First-principles data

According to B3LYP-D4/C-PCM, the second transition state in the aqueous cleavage of the Si-O bond of Si(NH2)(OH)2-OSiH3 (a cluster model of silicon oxynitride) by water (3 further explicit waters, in pure water, associative path; at this point: Si-O breaks) has a Si–O(leaving group) distance of 2.667 Å and a magnitude of the unstable-mode frequency of 96 cm⁻¹.
At the B3LYP-D4/C-PCM level, the intermediate species in Si–O bond rupture through attack of HF₂⁻ on Si(OH)F₂-OSiH₃ (a molecular model of SiO₂) in aqueous medium (1 further explicit water, etchant at 1 mol/L, associative path; at this point: adduct) shows a Si–O(leaving group) distance of 1.661 Å.
According to B3LYP-D4/C-PCM, the third transition state in the aqueous cleavage of the Si-O bond of Si(NHSiH3)2(OH)-OSiH3 (a cluster model of silicon oxynitride) by acid hydrolysis with H3O⁺ (3 further explicit waters, etchant at 1 mol/L, associative path; at this point: Si-O forms) has a Si–O(leaving group) distance of 1.659 Å, a magnitude of the unstable-mode frequency of 70 cm⁻¹, a Si-O distance (forming bond) of 2.453 Å and a ∠(forming bond, bond to LG) of 177 degrees.
At the B3LYP-D4/C-PCM level, the first intermediate in the aqueous cleavage of the Si-O bond of Si(OH)3-OGa(OH)2(H2O) (a cluster model of a silicate of Ga) by water (helped by H3PO4) (3 further explicit waters, etchant at 1 mol/L, associative path; at this point: adduct) shows a Si–O(leaving group) distance of 1.650 Å.
At the B3LYP-D4/C-PCM level, the second transition state in the aqueous cleavage of the Si-O bond of SiF2-O in the ring SiF2O(SiH2O)2 (a cluster model of strained SiO2) by water (3 further explicit waters, in pure water, associative path; at this point: H transfer) shows a Si–O(leaving group) distance of 1.754 Å and a magnitude of the unstable-mode frequency of 308 cm⁻¹.
At the B3LYP-D4/C-PCM level, the intermediate in the aqueous cleavage of the Si-O bond of Si(CH3)3-OSi(OH)3 (a cluster model of a silylated oxide or low-k film) by NH2O⁻ (3 further explicit waters, etchant at 1 mol/L, associative path; at this point: adduct) shows a Si–O(leaving group) distance of 1.942 Å.
According to B3LYP-D4/C-PCM, the second transition state in the aqueous cleavage of the Si-O bond of Si(OH)2(O⁻)-OSiH3 (a cluster model of SiO2 in an alkali) by OH⁻ (3 further explicit waters, etchant at 1 mol/L, associative path; at this point: Si-O breaks) (remark: continuum solvation is poor at so high a charge) has a Si–O(leaving group) distance of 2.156 Å and a magnitude of the unstable-mode frequency of 190 cm⁻¹.
At the B3LYP-D4/C-PCM level, the third intermediate in the aqueous cleavage of the Si-O bond of Si(OSiH3)F2-OSiH3 (a cluster model of SiO2) by water (helped by NH4⁺) (3 further explicit waters, etchant at 1 mol/L, associative path; at this point: adduct) shows a Si–O(leaving group) distance of 1.646 Å.
According to B3LYP-D4/C-PCM, TS2 for Si–O cleavage in Si(OSiH₃)₂(OCH₃)-OSiH₃ (SiO₂ cluster model) by HF + H₃O⁺ in water (3 further explicit waters, etchant at 1 mol/L, its parts already together, associative path; at this point: 2 H transfers) has a Si–O(leaving group) distance of 1.835 Å and a magnitude of the unstable-mode frequency of 340 cm⁻¹.
At the B3LYP-D4/C-PCM level, the second intermediate in the aqueous cleavage of the Si-O bond of Si(OH)-O at a corner of the prism Si6O9, on the edge between its two triangles, whose other corners bear H (a cluster model of SiO2) by water (3 further explicit waters, in pure water, associative path; at this point: adduct) shows a Si–O(leaving group) distance of 1.689 Å.
At the B3LYP-D4/C-PCM level, the second transition state in the aqueous cleavage of the Si-O bond of Si(OH)3-OAl(OH)2(H2O) (a cluster model of a silicate of Al) by HF (3 further explicit waters, etchant at 1 mol/L, associative path; at this point: 2 H transfers) shows a Si–O(leaving group) distance of 1.631 Å and a magnitude of the unstable-mode frequency of 562 cm⁻¹.
At the B3LYP-D4/C-PCM level, transition state 1 of the reaction in which water, aided by NH₃, splits the Si–O bond of the SiO₂ cluster model Si(OSiH₃)(OH)₂-OSiH₃ in aqueous solution (3 further explicit waters, etchant at 1 mol/L, associative path; at this point: Si-O forms and H transfer) shows a Si–O(leaving group) distance of 1.677 Å, a magnitude of the unstable-mode frequency of 540 cm⁻¹, a Si-O distance (forming bond) of 1.932 Å and a ∠(forming bond, bond to LG) of 86 degrees.
According to ωB97X-D3(BJ), the transition state of the gas-phase silylation Rh(hfac)(CO)2 + Si2H6 → Rh(SiH3)(CO)2 + SiH3OC(CF3)(CHC(CF3)(O)) (singlet path, step 2 of 2; hfac: hexafluoroacetylacetonate) has a Si–O distance (bond formed in the reaction) of 2.05 Å and a Si–O Mayer BO (bond made in the reaction) of 0.46.
According to B3LYP-D4/C-PCM, the intermediate in the aqueous cleavage of the Si-O bond of Si(CH3)3-OSiH3 (a cluster model of a low-k organosilicate) by NH2O⁻ (3 further explicit waters, etchant at 1 mol/L, associative path; at this point: adduct) has a Si–O(leaving group) distance of 1.833 Å.
At the B3LYP-D4/C-PCM level, the first transition state in the aqueous cleavage of the Si-O bond of Si(OSiH3)(OH)2-OSiH3 (a cluster model of SiO2) by NH2OH (by its O) (3 further explicit waters, etchant at 1 mol/L, associative path; at this point: Si-O forms) shows a Si–O(leaving group) distance of 1.648 Å, a magnitude of the unstable-mode frequency of 116 cm⁻¹, a Si-O distance (forming bond) of 2.375 Å and a ∠(forming bond, bond to LG) of 81 degrees.
According to B3LYP-D4/C-PCM, the second intermediate in the aqueous cleavage of the Si-O bond of Si(OH)2F-OH by HF2⁻ (3 further explicit waters, etchant at 1 mol/L, associative path; at this point: adduct) has a Si–O(leaving group) distance of 1.889 Å.